Calculated properties

Within HSE, Ni₂AgMo (Pmm2) is found to have a density of states within about 0.2 eV of the Fermi level of 0.674 states/eV per atom and a mean Fermi velocity of 3.445 10⁵ m/s.